Task: estimate the DFT (LDA) result for the intermetallic UHg$_{2}$ (11$\bar{2}$0) surface (P6/mmm, no. 191) (12.7 Å thick).
Answer: magnetization M 1.01 μB/atom

Q: What does PBEsol+D3(BJ) give for tin incorporated on the gallium sublattice in Ga$_{3}$InPSb$_{3}$ (R3m, no. 160) (1/12 substitution)?
A: The calculated E$_{LUMO}$ − E$_{HOMO}$ is 0.000 eV.

Q: What does hybrid DFT (HSE06) give for Al$_{12}$GeP$_{7}$As$_{2}$Sb$_{2}$ (P1, no. 1) (dopants close together)?
A: The calculated E$_{LUMO}$ − E$_{HOMO}$ is 0.585 eV.

Task: estimate the DFT (r2SCAN) result for molybdenum incorporated on the silver sublattice in AgC$_{2}$N$_{3}$ (Pnma, no. 62) (1/8 substitution).
Answer: a-axis lattice constant 15.73 angstrom, unit-cell edge length b 3.528 angstrom, cell length c 6.457 angstrom, mean distance between the dopant and its 2 nearest neighbours 2.091 angstrom and lattice volume change on a per-atom basis 1.619 %

Q: What does DFT (PBEsol) give for Ga2Al3As4Sb (Imm2) (remark: without LO-TO splitting)?
A: The maximum zone-center phonon frequency (no LO-TO splitting) is 371 cm^-1.

Q: What does r2SCAN+SOC give for YSc2ZrSb2 (I4mm)?
A: The electronic DOS in a window of about ±0.4 eV centered on the Fermi energy is 0.938 states/eV per atom.

Task: estimate the hybrid DFT (HSE06) result for a neutral zirconium monovacancy (site 4 of 4) in VZr$_{4}$C$_{2}$N$_{3}$ (Imm2, no. 44) (cell size N$_{atoms}$ = 30).
Answer: electronic DOS in a window of about ±0.4 eV centered on the Fermi energy 0.238 states/eV per atom

Q: What does r2SCAN+D3(BJ) give for the intermetallic TaPt (110) surface (P4/nmm, no. 129) (14.2 Å thick)?
A: The work function Φ is 4.80 eV.

Q: What does DFT (r2SCAN) give for the CuAl2-type Cr$_{2}$B (100) surface (5.1 Å thick) (remark: doubtful)?
A: The magnetization M is 0.88 μB/atom.

Task: estimate the DFT (PBEsol) result for a thin (100)-oriented layer of intermetallic PdGa$_{3}$ (≈8 Å thick, Ga → Cd substitution at the outermost Ga sites).
Answer: work function Φ 4.26 eV

Q: What does hybrid DFT (HSE06) give for Ca2ZnO3 (Immm)?
A: The calculated min. direct gap is 4.667 eV.

Task: estimate the HISS result for Mn5FeCo6 (Cmmm).
Answer: electronic DOS in a window of about ±0.4 eV centered on the Fermi energy 0.448 states/eV per atom, spin polarization ratio near the Fermi energy -59.53 % and largest local spin magnetic moment μ$_{spin}$ 3.758 μ_B

Task: estimate the hybrid DFT (HSE06) result for the ordered TlCl$_{0.6}$Br$_{0.4}$ (010) surface (C2/m, no. 12) (8.8 Å thick).
Answer: electron affinity χ 2.23 eV

Task: estimate the DFT (r2SCAN) result for the intermetallic NaBaHgBi (110) surface (F$\bar{4}$3m, no. 216) (14.1 Å thick).
Answer: electron affinity χ 2.76 eV

Q: What does DFT (r2SCAN) give for neutral hydrogen in an interstitial position in cesium palladium fluoride (CsPd$_{2}$F$_{5}$) (C2/c, no. 15) (cell size N$_{atoms}$ = 32)?
A: The maximum host-atom displacement is 1.400 angstrom.

Q: What does BEEF-vdW give for the FePdOTe (101) surface (P4/nmm, no. 129) (3.5 Å thick) (remark: doubtful: the cells may differ in a second way, such as a distortion that only some of them made, so their differences needn't come from the stated change)?
A: The electronic DOS in a window of about ±0.2 eV centered on the Fermi energy is 0.767 states/eV per atom, the spin polarization ratio near the Fermi energy is -19.82 % and the largest local spin magnetic moment μ$_{spin}$ is 3.005 μ_B.

Q: What does DFT (PBEsol) give for a neutral Sn vacancy in Hf6MnSn2 (P-62m) (27-atom cell, from the pure elements)?
A: The formation energy E$_{f}$ is 3.54 eV.

Task: estimate the rev-vdW-DF2 result for I substituting for Se in NbMoS3Se (P1) (1 in 6).
Answer: electronic DOS in a window of about ±0.4 eV centered on the Fermi energy 0.489 states/eV per atom

Q: What does hybrid DFT (HSE06) give for intermetallic HfZrPtAu (P4mm, no. 99)?
A: The atomic volume is 19.1 Å³/atom.

Q: What does DFT (PBEsol) give for the (001) surface of Co4Ni (C2/m) (10.5 Å film)?
A: The work function Φ is 4.63 eV.

Task: estimate the r2SCAN+SOC result for BaSrCa2Zn2N4 (Amm2, No. 38).
Answer: m$_{e}$* 0.39 m_0

Q: What does hybrid DFT (HSE06) give for Ga$_{4}$Ag$_{4}$Se$_{7}$S (P1, no. 1)?
A: The directionally averaged hole effective mass (harmonic mean) is 0.344 m_0 and the mixing energy relative to AgGaS$_{2}$ and AgGaSe$_{2}$ in the Pna21 structure is 1.377 meV per atom.

Q: What does DFT (r2SCAN) give for the intermetallic CaMgYZn (110) surface (P4mm, no. 99) (7.6 Å thick)?
A: The electronic DOS in a window of about ±0.2 eV centered on the Fermi energy is 0.877 states/eV per atom.

Task: estimate the DFT (r2SCAN) result for MnB$_{2}$GeO$_{6}$ (R$\bar{3}$, no. 148).
Answer: a-axis lattice constant 4.629 angstrom and cell length c 14.81 angstrom